Calculated properties

crystal	space group	functional	remark	E_form [eV atom⁻¹]
CaPt2GaSi	P4/nmm, #129	DFT (r2SCAN)	-	-1.01
YCuBi2	P4/nmm	DFT (r2SCAN)	-	-0.48
SrGaAlSe4	P4/nbm, #125	PBEsol+D3	doubtful: it includes the strain energy of another functional's geometry	-1.20
HfIrCuAl	F-43m	r²SCAN+SOC	-	-0.71
BaSrMgHgN	Pmmm, #47	DFT (r2SCAN)	-	-0.52
CdGeBr4	C2/m, #12	SevenNet-0 (machine-learned potential)	doubtful: it includes the strain energy of another functional's geometry	-0.82
Ag3PTe2S2	Pc, #7	hybrid DFT (HSE06)	-	-0.16
YTiCu2Pd4	Pmm2, #25	DFT (LDA)	doubtful: it includes the strain energy of another functional's geometry	-0.52
Ca2N2I	C2/c	DFT (r2SCAN)	-	-1.16
SrCuMnTe3	P21/m	hybrid DFT (HSE06)	doubtful: it includes the strain energy of another functional's geometry	-0.85
ordered Cd0.25Zn0.75Se0.75Te0.25	P3m1, #156	PET-OMat-S (machine-learned potential)	-	-0.58
Ni12ZnSb3	P4/mmm, #123	SevenNet-0 (machine-learned potential)	-	-0.15
ordered Ga2Si0.5Ge0.5Te	I-4, #82	DFT (PBEsol)	-	-0.13
HfTiNbPd	P4mm, #99	r²SCAN+D3(BJ)-ATM	-	-0.33
Al4Ti3O12	R-3, #148	SevenNet-l3i5 (machine-learned potential)	-	-2.96
CuAlSeS	Cc, #9	PET-OMat-S (machine-learned potential)	-	-0.72